Crystal; Space group; Functional; Formation energy [eV/atom]
Co2NbSn; Fm-3m; r2SCAN meta-GGA; -0.13